{"compound": "LiZn2GaO4", "space_group": "I-42m, No. 121", "system": "neutral lithium-site vacancy, supercell size: 32 atoms", "method": "PBEsol", "net spin magnetic moment per cell [Bohr magnetons]": 1, "largest atomic spin magnetic moment [Bohr magnetons]": 0.155}
{"compound": "SnGe3P4", "space_group": "C2/m", "method": "r²SCAN+D3(BJ)", "alloy formation enthalpy from the R-3m parent compounds GeP and SnP [meV atom⁻¹]": 24.53}
{"compound": "MnCoPt6Pd2Ni2", "space_group": "Pm, No. 6", "method": "OFR2", "remark": "doubtful: it includes the strain energy of another functional's geometry", "ΔEf [eV atom⁻¹]": -0.1}
{"compound": "Y3Au7Ga4", "space_group": "P-1, No. 2", "method": "HSE06", "average DOS within approximately ±0.4 eV of the Fermi level [states/eV per atom]": 0.393}